{"formula": "monoclinic CGe₅Si₅Sn", "sg": "#6", "case": "neutral C-on-Ge antisite (C_{Ge}) (site 1 of 5), supercell size: 24 atoms", "xc": "GFN1-xTB (tight binding)", "density of states within about 0.4 eV of the Fermi energy [states/eV per atom]": 0.292}